Within r2SCAN, Pb4Se5Sr in Immm, orthorhombic is found to have a hole mass (harmonic mean over directions) of 0.216 m_e.
Sr4SeSI4 in C2/m was studied in PBEsol+D3, where its hole mass (harmonic mean over directions) equals 0.711 m_e.
Within PBEsol, CaLaAgSe3 in P21/m (remark: doubtful) is found to have a hole mass (harmonic mean over directions) of 0.862 m_e.
Within PBEsol, HgS3Zn2 in Fdd2, orthorhombic is found to have a hole mass (harmonic mean over directions) of 0.278 m_e, a shear modulus (Hill average) of 27.18 GPa, a Young's modulus (Hill average) of 72.42 GPa, a Poisson's ratio (Hill average) of 0.332 and a longitudinal speed of sound in a polycrystal of 4.392 km/s.
CoLaO6Po in P312, trigonal was studied in PBEsol (remark: doubtful), where its hole mass (harmonic mean over directions) equals 2.704 m_e.
In2Ga2Se3Te in Pm was studied in r²SCAN+D3(BJ), where its hole mass (harmonic mean over directions) equals 0.228 m_e.
Within r2SCAN, Ca5S4Se in C2/m, monoclinic is found to have a hole mass (harmonic mean over directions) of 0.563 m_e.
Within r2SCAN, ClI4Rb5 in Immm, orthorhombic is found to have a hole mass (harmonic mean over directions) of 1.467 m_e.
A two-dimensional structure of Br6Ca2Hg in C2/m, monoclinic (thickness of 3 layers) was studied in LDA (remark: doubtful), where its hole mass (harmonic mean over directions) equals 0.816 m_e.
Within rVV10, Pb5S2I6 in C2/m is found to have a hole mass (harmonic mean over directions) of 0.802 m_e.
A sheet of Hf3S5Te in P31m (1 layer) was studied in LDA, where its hole mass (harmonic mean over directions) equals 0.220 m_e.
Within WC, MgZnGeO4 in Cm (remark: doubtful) is found to have a hole mass (harmonic mean over directions) of 2.401 m_e.
Within r²SCAN+rVV10, Ge3NiPt2Zr3 in Imm2, orthorhombic is found to have a hole mass (harmonic mean over directions) of 0.456 m_e.
H4K3NaS4 in P1, triclinic was studied in PBEsol (remark: doubtful), where its hole mass (harmonic mean over directions) equals 3.238 m_e.
Within rVV10, a two-dimensional structure of Br3CaTl in P21/m, monoclinic (thickness of 2 layers) is found to have a hole mass (harmonic mean over directions) of 2.208 m_e.
BiI2Br in P1 was studied in r²SCAN+D3(BJ) (remark: doubtful), where its hole mass (harmonic mean over directions) equals 1.105 m_e.